Calculated properties

anticotunnite Li2O, (100) surface plane by r²SCAN → γ_surf 0.81 J/m2
orthorhombic AlMnY in Imma, (211) surface plane by r²SCAN → γ_surf 1.43 J/m2
tetragonal BFe2, (321) surface plane by r²SCAN → γ_surf 2.89 J/m2
rhombohedral Nb3Sn2Ti3 in R32, (10-14) surface plane by r²SCAN → γ_surf 1.82 J/m2
ZrSiO4 in I41/amd, (310) surface by r²SCAN → γ_surf 1.30 J/m2
monoclinic HfO4Zr in P21, (10-2) surface plane by r²SCAN → γ_surf 1.50 J/m2
tetragonal O4WZr in I41/amd, (111) surface plane by r²SCAN → γ_surf 1.29 J/m2
orthorhombic As2BaMgSr in Cmc21, (150) surface plane by r²SCAN+rVV10 → γ_surf 0.83 J/m2
hexagonal AlFeH6Li in P63, (10-13) surface plane, no spin by r²SCAN (remark: perhaps lowered by a distortion) → γ_surf 0.79 J/m2
NiAs-type BiPt in P63/mmc, (20-21) surface plane by r²SCAN → γ_surf 0.78 J/m2
monoclinic N2Re in P21/c, (021) surface plane by r²SCAN → γ_surf 1.74 J/m2
hexagonal C2GaNb4 in P63/mmc, (10-11) surface plane by r²SCAN → γ_surf 2.48 J/m2